BO3S3Y3 [P-1] (calculated at 300 K) was studied in DFT-r2SCAN, where its Λ_median of heat-carrying phonons equals 30 nm, its κ-weighted median phonon speed equals 3.1 km s⁻¹ and its median τph (heat carriers) equals 8.2 ps. Within r2SCAN+rVV10, AsSSi [P-1] (calculated at 600 K) is found to have a Λ_median of heat-carrying phonons of 27 nm, a κ-weighted median phonon speed of 3.0 km s⁻¹ and a median τph (heat carriers) of 8.3 ps. Within DFT-r2SCAN, GaNi2SSe2 [Cc] (calculated at 300 K) is found to have a Λ_median of heat-carrying phonons of 56 nm, a κ-weighted median phonon speed of 2.4 km s⁻¹ and a median τph (heat carriers) of 20 ps. hafnium disulphide [Fd-3m] (calculated at 600 K) was studied in DFT-r2SCAN, where its Λ_median of heat-carrying phonons equals 36 nm, its κ-weighted median phonon speed equals 2.0 km s⁻¹ and its median τph (heat carriers) equals 16 ps. magnesium fluorotitanate [R-3] (calculated at 300 K) was studied in DFT-r2SCAN, where its Λ_median of heat-carrying phonons equals 4.7 nm, its κ-weighted median phonon speed equals 2.5 km s⁻¹ and its median τph (heat carriers) equals 2.0 ps. Cu13Ge3S16W [P-43n] (calculated at 300 K) was studied in DFT-r2SCAN, where its Λ_median of heat-carrying phonons equals 93 nm, its κ-weighted median phonon speed equals 2.4 km s⁻¹ and its median τph (heat carriers) equals 41 ps. K6O5Pb2 [P-1] (calculated at 300 K) was studied in DFT-r2SCAN, where its Λ_median of heat-carrying phonons equals 27 nm, its κ-weighted median phonon speed equals 1.7 km s⁻¹ and its median τph (heat carriers) equals 13 ps. Within DFT-r2SCAN, B2BaF2O6Zn3 [P-3] (calculated at 600 K) is found to have a Λ_median of heat-carrying phonons of 5.7 nm, a κ-weighted median phonon speed of 2.4 km s⁻¹ and a median τph (heat carriers) of 2.2 ps.